Calculated properties

Cd-doped 4H-SiC (P6₃mc, 1.3×10²¹ cm⁻³, 2.78% of C sites substituted), uncharged dopants in a regular array, each on a hexagonal site next to 4 silicon atoms, r2SCAN lattice as before doping, 3m symmetry at the dopant, SOC ignored / LAK on r2SCAN geometries (remark: not checked against measurements; another form is close in energy, and other methods may prefer it) / calculated first moment of the lowest majority-spin in-gap impurity band above the VBM: 1.79 eV / calculated E_IB,bottom − E_V for the lowest majority-spin impurity band in the gap: 1.67 eV / calculated E_IB,top − E_VBM for the lowest majority-spin in-gap impurity band: 1.85 eV / occupied fraction of the lowest majority-spin defect band in the energy gap: 100 % / cadmium share of the lowest majority-spin impurity-derived band in the band gap: 30 % / Cd-neighbor weight of the lowest impurity band in the majority-spin gap: 30 %